FeNi3AgAl3 (P4mm) was studied in PET-OMat-S (machine-learned potential), where its elastic constant C44 equals 100.1 GPa, its Poisson's ratio (Hill average) equals 0.317, its longitudinal speed of sound in a polycrystal equals 5.757 km/s, its transverse speed of sound in a polycrystal equals 2.982 km/s and its elastic Debye temperature equals 428.6 K.

Within r2SCAN+D3(BJ), YOBiS2 (P4/nmm) is found to have an elastic constant C44 of 13.30 GPa, a Poisson's ratio (Hill average) of 0.306, a longitudinal speed of sound in a polycrystal of 4.412 km/s, a transverse speed of sound in a polycrystal of 2.334 km/s and an elastic Debye temperature of 280.7 K.